Calculated properties

formula & space group & case & method & remark & donor ionisation energy (EC − ED) [eV] & acceptor energy level EA measured from the top of the valence band [eV] & deepest defect transition level, from the nearer of the VBM and CBM [eV] \\
\hline
As₄S₃ & Pnma & Cd interstitial (Cdᵢ) & r²SCAN+rVV10, against HSE06's band edges & relaxed again to a volume 9% larger than its try's & 0.96 & 2.21 & 0.96 \\